Computed values

Calculations on an F atom (bonded to Mo, and to Ga of the surface; F-Mo 2.10 Å, F-surface Ga 1.95 Å) of intact adsorbed MoF6 on bare, unpassivated (10-10) GaN (adsorbate coverage of 1.01 per nm²) with r2SCAN ΔSCF on r2SCAN+rVV10 geometries (remark: not checked against measurements) yield a core-level F 1s binding-energy shift (relative to F bonded to Mo in gaseous MoF6) of -2.91 eV, an initial-state part of the F 1s shift (relative to F bonded to Mo in gaseous MoF6) of -1.46 eV and a final-state (screening) part of the F 1s shift (relative to F bonded to Mo in gaseous MoF6) of -1.45 eV. Calculations on an F atom (bonded to Ga of the surface; F-surface Ga 1.77 Å) of reacted NF3 (split into FN (on As and Ga) and 2 × F (on Ga)) on bare, unpassivated (110) GaAs (adsorbate coverage of 0.74 per nm²) with r2SCAN ΔSCF on r2SCAN+rVV10 geometries (remark: not checked against measurements; other products may be lower) yield a core-level F 1s binding-energy shift (relative to F bonded to N in gaseous NF3) of -6.75 eV, an initial-state part of the F 1s shift (relative to F bonded to N in gaseous NF3) of -4.28 eV and a final-state (screening) part of the F 1s shift (relative to F bonded to N in gaseous NF3) of -2.47 eV. Calculations on the fluorine-hydrogen pair (F_O–H_i) in wurtzite beryllia (charge -2, atom: F with 3 Be at 1.46 to 1.75 Å, part of the defect) with PBEsol ΔSCF on r2SCAN geometries (remark: such values missed their lab check, which had only other elements) yield a core-level F 1s binding-energy shift (relative to F on O's site at charge +1) of -3.85 eV.